Formula & Space group & System & Method & Computed VBM–CBM gap [eV] \\
\hline
Ru$_{4}$Ni(0 0 1) surface & Immm, no. 71 & 6.5 Å film & HISS & 0.0 \\
Ca$_{2}$BiSb$_{2}$ & C2/m, no. 12 & - & MS-PBEl & 0.0 \\
Mn$_{4}$CuAl$_{5}$ & P4/mmm, no. 123 & - & HSE & 0.0 \\
PtAu8 & I4/mmm & - & GGA-PBEsol & 0.0 \\
Pd2Cu & I4/mmm & (001) surface, 11.0 Å film & HSE & 0.0 \\
IrCoNiAl$_{3}$(0 1 0) surface & Amm2, no. 38 & 4.1 Å film & r²SCAN & 0.0 \\
SrPtO$_{3}$(11$\bar{2}$0) surface & R$\bar{3}$, no. 148 & 8.3 Å film & HSE & 2.3 \\
Cd$_{3}$Al$_{2}$GaBi$_{3}$Te$_{3}$ & Cm, no. 8 & - & TM & 0.0 \\
Nb$_{4}$Co$_{3}$ & P6/mmm, no. 191 & - & HISS & 0.0 \\
Zn$_{2}$ZrTiSn$_{2}$O$_{10}$ & Cm, no. 8 & - & GW (G₀W₀@r2SCAN) & 4.8 \\
Pd3Ag2Sn & Cmmm & - & r2SCAN+SOC & 0.0 \\
ordered Mg$_{0.25}$Zn$_{0.75}$Rh(11$\bar{2}$0) surface & R$\bar{3}$m, no. 166 & 8.5 Å film & HSE & 0.0 \\
SbSeS & Cm, no. 8 & - & HSE06+D3 & 1.5 \\
D03 Ta$_{3}$W(1 1 0) surface & - & 4.6 Å film & optB88-vdW & 0.0 \\
Mn$_{2}$FeGa(1 1 0) surface & Fm$\bar{3}$m, no. 225 & 8.2 Å film & PBEsol+DMFT & 0.0 \\
Ni$_{2}$MnFe & P4/mmm, no. 123 & - & mBEEF & 0.0 \\
ordered Mg$_{0.5}$Cd$_{0.5}$O(1 0 0) surface & Pmmn, no. 59 & 9.4 Å film & HSE & 1.6 \\
MgCdSSe & P4/mmm, no. 123 & - & HSE & 0.5 \\
Ni$_{3}$Ga$_{2}$Al(1 1 0) surface & P4/mmm, no. 123 & 4.0 Å film & HSE12 & 0.0 \\
MoReS$_{3}$Se & Cm, no. 8 & atomically thin sheet, 3 layers & HSE06+D3(BJ) & 0.0 \\
Bi1 Cs2 I6 In1 & #148 & (10-10) surface, 10.2 Å film & HSE & 1.6 \\
In2GaPSb2 & P3m1 & (11-20) surface, 4.4 Å film & HSEsol & 1.8 \\
Sc5RhAg4 & P4/mmm & - & HSE & 0.0 \\
TlCO2H & #52 & (001) surface, 8.7 Å film & HSE & 4.2 \\